Computed values

When tetragonal Al1 Au3 Cu1 Ga3 Te8 [No. 81] is calculated with phonons at Γ and the response to a field (r2SCAN+rVV10), the ε_s (AMSET input) is 16.3 and the effective polar phonon frequency in energy units is 14 meV. When rhombohedral ordered Mg0.25Cd0.75Te2 [No. 148] (temperature: 900, bands: hse06, carriers: electrons, doping: 19) is calculated with phonons at Γ and the response to a field (r2SCAN+rVV10), the ε_s (AMSET input) is 18.9 and the effective polar phonon frequency in energy units is 15 meV. We ran phonons at Γ and the response to a field (r2SCAN) on monoclinic Au1 Cu1 Si1 Te3 [No. 4] (temperature: 600, bands: hse06, carriers: electrons, doping: 19) and found that its ε_s (AMSET input) is 17.1 and its effective polar phonon frequency in energy units is 14 meV. When cubic Cu3 La3 Sb4 [No. 220] is calculated with phonons at Γ and the response to a field (r2SCAN), the ε_s (AMSET input) is 27.5 and the effective polar phonon frequency in energy units is 17 meV. We ran phonons at Γ and the response to a field (r2SCAN) on Mg2HgZnSb4 [Pc] (temperature: 600, bands: hse06, carriers: electrons, doping: 19) and found that its ε_s (AMSET input) is 26.8 and its effective polar phonon frequency in energy units is 13 meV. When cubic actinium phosphide [No. 225] (temperature: 300, bands: hse06, carriers: electrons, doping: 19) is calculated with phonons at Γ and the response to a field (r2SCAN), the ε_s (AMSET input) is 45.0 and the effective polar phonon frequency in energy units is 32 meV. We ran phonons at Γ and the response to a field (r2SCAN+rVV10) on orthorhombic In1 La1 Pb1 Te3 [No. 44] (temperature: 600, bands: hse06, carriers: holes, doping: 19) and found that its ε_s (AMSET input) is 42.3 and its effective polar phonon frequency in energy units is 13 meV. We ran phonons at Γ and the response to a field (r2SCAN) on tetragonal Au1 Cu2 Ta1 Te4 [No. 111] (temperature: 600, bands: hse06, carriers: electrons, doping: 19) and found that its ε_s (AMSET input) is 9.2 and its effective polar phonon frequency in energy units is 13 meV. When trigonal Bi1 Rh3 S6 [No. 163] (temperature: 900, bands: hse06, carriers: holes, doping: 19) is calculated with phonons at Γ and the response to a field (r2SCAN), the ε_s (AMSET input) is 30.5 and the effective polar phonon frequency in energy units is 15 meV. When orthorhombic Ge1 Sn2 Te3 [No. 62] is calculated with phonons at Γ and the response to a field (r2SCAN), the ε_s (AMSET input) is 24.6 and the effective polar phonon frequency in energy units is 16 meV. We ran phonons at Γ and the response to a field (r2SCAN) on parsonsite (Pb2UO2(PO4)2) and found that its ε_s (AMSET input) is 12.6 and its effective polar phonon frequency in energy units is 38 meV. We ran phonons at Γ and the response to a field (r2SCAN) on monoclinic Ag1 Au1 Ge1 Se3 [No. 9] (temperature: 600, bands: hse06, carriers: electrons, doping: 19) and found that its ε_s (AMSET input) is 10.4 and its effective polar phonon frequency in energy units is 16 meV. When tetragonal Ag1 N1 Te1 Th1 [No. 129] (temperature: 600, bands: hse06, carriers: holes, doping: 19) is calculated with phonons at Γ and the response to a field (r2SCAN), the ε_s (AMSET input) is 25.0 and the effective polar phonon frequency in energy units is 33 meV. We ran phonons at Γ and the response to a field (r2SCAN) on tetragonal Cu1 Hg1 In1 Te4 Zn1 [No. 82] (temperature: 900, bands: hse06, carriers: holes, doping: 19) and found that its ε_s (AMSET input) is 15.3 and its effective polar phonon frequency in energy units is 14 meV. When BiSbTe3 [R3m] (temperature: 600, bands: hse06, carriers: holes, doping: 19) is calculated with phonons at Γ and the response to a field (r2SCAN+rVV10), the ε_s (AMSET input) is 104.4 and the effective polar phonon frequency in energy units is 17 meV. We ran phonons at Γ and the response to a field (r2SCAN) on cubic C3 Lu2 Y2 [No. 199] (temperature: 600, bands: hse06, carriers: holes, doping: 19) and found that its ε_s (AMSET input) is 61.3 and its effective polar phonon frequency in energy units is 40 meV.